DFT results

Calculations on interstitial O at the asymmetric 104° grain boundary (2 -3 5)/(-1 0 -1) in MnP-type NiSi (site ranked 80 of 156 from the most stable by a learned potential, 0.79 solute atoms per nm²) with DFT (r2SCAN) (remark: not checked against measurements; may depend on the cell's size) yield an energy change on segregation from the most stable site in bulk NiSi (negative for binding) of -0.34 eV.